Simulation summary

α-quartz SiO2(0001) with 9.7 geminal silanols per nm², etch step (*O)2SiF(OH) + HF(g) + H2O(g) → (*O)2SiF2 + H2O(g) + H2O(g) (HF replacing OH, with H2O as the proton's relay), 1.44 nm² cell by rev-vdW-DF2//r²SCAN+rVV10 (remark: r2SCAN+rVV10 missed its lab check on barriers) -> energy barrier from the adsorbed reactants to the transition state 0.85 eV, transition-state energy relative to the separated reactants -0.18 eV, Ea,rev (from adsorbed products) 0.76 eV, effective activation energy Ea,eff (largest rise from any state to any subsequent state, desorption included) 1.16 eV
clean alpha-Al₂O₃ (11̄02), ordered monolayer of the sulfonic acid C4H10O3S (R-SO3H → RSO3* + H*, R = butyl, H* on a surface anion), 2.74 molecules/nm², 2 per cell by BEEF-vdW on rev-vdW-DF2 geometries (remark: not checked against measurements) -> reaction energy per molecule relative to the uncoated surface and gas-phase molecules (negative = favorable) -3.16 eV
a single Pt adatom at a B step (with a triangular microfacet) of Mg(0001) by r²SCAN+rVV10 (remark: this method missed its lab check on metal adatoms; the adatom is metastable, as it's lower once it enters or rearranges the surface) -> E_ads(step foot) relative to the gas-phase atom (negative = exothermic) -6.856 eV
ordered Hf₀.₅Zr₀.₅O₂ (Pc, #7), H–La complex (Hᵢ–La_{Zr}), polar orthorhombic phase, Hf and Zr in alternate (001) planes, charge +1, spin 1/2, about C1 symmetry, nucleus: Hf with 7 O at 2.02 to 2.34 Å, 2.08 Å from the atom with the most spin by HSE06 hybrid DFT (remark: a lower, rearranged state exists) -> Voronoi atomic spin population ρ -0.012 electrons, s contribution to the site's PAW-sphere spin magnetisation -0.001 electrons, l = 1 component of the spin population in the atom's PAW sphere -0.001 electrons, d-projected spin magnetization within the atom's PAW sphere -0.011 electrons
the reaction CH2CCHCHCHCHCC* → CCHCHCHCHCC* + CH2* on Al/Cu-terminated θ-CuAl2(101) by r²SCAN+rVV10//rev-vdW-DF2 (remark: not checked against measurements) -> ΔE of reaction with adsorbates at infinite separation 0.74 eV
a-InGaZnO₄ model prepared by cooling at 3 K/ps, In atom (with a share of the trapped electrons; neighbours O at 2.14, 2.20, 2.21, 2.24 and 2.65 Å; nearest metal In at 2.67 Å; 5.9 Å from the defect) at interstitial H (charge -1; as a hydroxyl; nearest metals Ga at 2.4 Å, Zn at 2.4 Å, In at 2.5 Å, In at 2.8 Å and Ga at 3.3 Å) by LAK ΔSCF on r²SCAN geometries (remark: not checked against measurements; a learned potential made the glass; it may ionize in a larger cell; metals trap two of the electrons, and in HSE06 such forms are almost never as stable as charge +1; includes a lasting rearrangement of the glass; without the cell's charged background, about 0.2 eV higher per unit of positive charge) -> In 3d BE shift vs. mean In BE of the defect-free film -0.75 eV
H₂S/zb-ZnS(110) (one molecule per top-layer Zn, 1/3 dissociated into SH and H), band of the scissor of SH2 bonded to Zn (2 modes per cell) at the reacting site after the step S-H* + HfCl4 → S-HfCl3* + HCl, cell area 1.2 nm² by r²SCAN+rVV10 (remark: the product may have lower forms) -> harmonic wave number of the lowest-energy mode in the band 1152 cm^-1, harmonic wavenumber of the highest mode in the band 1177 cm^-1
R3m InGaZnO₄ with Pb substituted for 6.25% of the Zn atoms (7.7×10²⁰ cm⁻³), host crystal with unmixed Ga and Zn layers at its undoped r2SCAN lattice constants, regularly spaced neutral dopants on sites with mirror symmetry only, without spin-orbit effects by LAK on r²SCAN geometries (remark: not checked against measurements) -> CB velocity ratio (doped/undoped, corrected for zone folding, at the EF expected for 1 e⁻ per dopant) 0.89, unfolded conduction band (CB) weight at the Fermi level for an electron density equal to the dopant density 89 %, Pb-projected weight of the conduction band at the EF expected for one electron per dopant 1.9 %, replaced-atom character of the undoped conduction band at the energy corresponding to a filling of one electron per dopant 0.5 %
amorphous indium-zinc oxide (1:3 In:Zn), Zn atom (bonded to 4 O at 1.96 to 2.08 Å) (the lower in coupling of 2 such), non-defective cell, melt-quench realization 5 by r²SCAN with semicore states (remark: such values missed their lab check; a learned potential made the glass) -> nuclear quadrupole coupling constant C_Q of ⁶⁷Zn 18.5 MHz
gaseous MoO2Cl(OMe), name: chloro(methoxo)dioxomolybdenum by G0W0@ωB97X-D3(BJ)//ωB97X-D3(BJ) (remark: not checked against measurements) -> negative of the energy of occupied level 7 relative to vacuum, counted from the highest, degenerate levels grouped 14.9 eV, negative of the energy of occupied level 8 relative to vacuum, counted from the highest, degenerate levels grouped 16.6 eV, negative of the energy of occupied level 9 relative to vacuum, counted from the highest, degenerate levels grouped 16.7 eV, negative of the energy of occupied level 10 relative to vacuum, counted from the highest, degenerate levels grouped 17.1 eV, negative of the energy of occupied level 11 relative to vacuum, counted from the highest, degenerate levels grouped 23.2 eV, negative of the energy of occupied level 12 relative to vacuum, counted from the highest, degenerate levels grouped 24.8 eV
SiH4 adsorbed on Ru(10-15) precovered with 2.4 Me-amd per nm², 1.69 nm² cell, Me-amd: N,N'-dimethylacetamidinate by r²SCAN+rVV10//rev-vdW-DF2 (remark: the same calculation in rev-vdW-DF2 missed its lab check on clean surfaces; an adsorbed state may be short-lived; only a state on top of the layer, and a chemisorbed one may have been missed; it may split as it lands) -> chemisorption or physisorption energy (negative if bound) -0.38 eV
Co on Ir(111)-supported pseudomorphic bilayer Ru (one adatom) by r²SCAN+rVV10 (remark: this method missed its lab check on metal adatoms; the added element's arrangement is assumed) -> adsorption energy relative to the free atom (negative = bound) -4.016 eV
HfO₂:Ho (Pca2₁, 18.8% cation-site substitution, 4.69% of O sites vacant for charge balance), no applied stress, random alloy modelled by one Hf₂₆Ho₆O₆₁ SQS, single-domain, axis convention: 1 the longest axis, 3 parallel to P on the fluorite-referenced branch by HSE06 hybrid DFT (remark: not checked against measurements; the polar phase is strongly distorted) -> e33 -0.10 C/m², e31 0.23 C/m², e32 -0.13 C/m², e15 0.22 C/m², e24 0.60 C/m²
O vacancy plus F close to the interface between orthorhombic-phase Hf₀.₅Zr₀.₅O₂(100) and amorphous SiO₂, depth in a-SiO₂ = 0.6 Å, relative to interface 1 by HSE06 hybrid DFT (remark: one site in one model) -> net spin magnetic moment in charge state 0 1 μB, length of the shortest bond formed by the F atom, with Hf, charge state 0 1.936 Å, IAO-based partial atomic charge on F at total charge 0 -0.51 e, peak single-atom spin from Hirshfeld population analysis, on Si, in the 0 charge state 0.57 μB
the gas-phase dissociative ionization e⁻ + SbCl2(NiPr2) → SbCl(NiPr2) + Cl⁺ + 2 e⁻ by B2GP-PLYP-D3(BJ)//ωB97X-D3(BJ) (remark: not checked against measurements) -> reaction threshold energy from thermochemistry at 0 K 16.39 eV
aqueous reaction HOCl + H16OSi10 (SMILES O[SiH]1[SiH]2[SiH2][SiH]3[SiH2][SiH]([SiH2]2)[SiH2][SiH]1[SiH2]3) → HCl + H16O2Si10 (SMILES O[Si]1(O)[SiH]2[SiH2][SiH]3[SiH2][SiH]([SiH2]2)[SiH2][SiH]1[SiH2]3), undissociated solutes at 1 mol L⁻¹ in pure water, no explicit solvent molecules by ωB97M-V/SMD//B3LYP-D4 (remark: checked against only a few measurements) -> reaction Gibbs energy ΔrG at 25 °C -347.6 kJ mol⁻¹, ΔrE (electronic) -354.5 kJ mol⁻¹